DFT results

Within WC, Ba5Ag2Sn (space group Fmmm) is found to have a N(E) within ~0.4 eV of E_F of 0.856 states/eV per atom.

A Bi atom occupying an Al lattice site in Ti3AlC (space group Pm-3m) (1 out of 8) was studied in r2SCAN meta-GGA, where its a-axis length equals 4.180 Å, its average distance from the dopant site to its 12 nearest neighbors equals 3.026 Å and its change in average atomic volume equals 0.913 %.

A Li atom occupying a Fe lattice site in L21 Co2FeAl (1 out of 8) was studied in HISS, where its N(E) within ~0.4 eV of E_F equals 0.312 states/eV per atom, its spin polarization near E_F equals -27.65 %, its total magnetization of the cell equals 46.05 Bohr magnetons and its highest spin magnetic moment among all atomic sites equals 3.357 Bohr magnetons.

Y2InN (space group R-3m) was studied in OFR2, where its N(E) within ~0.4 eV of E_F equals 0.516 states/eV per atom.